Computed values

Q: What does HSE06 give for a Ta atom occupying a Mn lattice site in MnSn2 [I4/mcm] (1 out of 8)?
A: The density of states within about 0.4 eV of the Fermi level is 0.424 states/eV per atom, the spin polarisation near the Fermi level is -19.51 %, the net spin moment of the cell is 25.2 μB and the largest spin moment on one atom is 4.109 μB.

Task: estimate the HSE06 result for a P atom occupying a C lattice site (next to 3 Ti and 3 Zr) in Zr2Ti2VC5 [R-3m] (1 out of 20).
Answer: density of states within about 0.4 eV of the Fermi level 0.180 states/eV per atom